Computed values

crystal; system; theory; remark; result
α-cristobalite SiO2(101) with 4.9 single silanols per nm²; "reaction O-SiH3* + H → O-SiH2* + H2 (hydrogen abstraction by a radical; following O-H* + SiH3(NiPr2) → O-SiH3* + HNiPr2; the grafted Si is bonded to one O of the surface), 1.63 nm² cell"; rev-vdW-DF2//r2SCAN+rVV10; "not checked against measurements; no other adsorption site was searched"; reactant adsorption energy (negative if bound) -0.09 eV
silicon (100)-(2×1) with a single fluorine on each dimer atom; etch step (*Si)2(*SiF)Si• + ClF3(g) → (*Si)2(*SiF)SiF + ClF2(g) (the dangling bond taking F from ClF3), surface unit cell of 1.18 nm²; HSE06-D3(BJ)//r2SCAN+rVV10 with a ωB97M-V cluster correction; not checked against measurements; adsorption energy before reaction (negative if bound) -0.38 eV
H-passivated Si(001)-2×1; reaction SnCl2(g) + H* → SnHCl2* (insertion in a surface bond) at a surface Ge atom next to Si, 2.36 nm² surface cell; HSE06-D3(BJ)//r2SCAN+rVV10 with a ωB97M-V cluster correction; not checked against measurements; "reactant adsorption energy (negative if bound) -0.71 eV; relative energy of the product (non-interacting reactants taken as zero) -0.76 eV"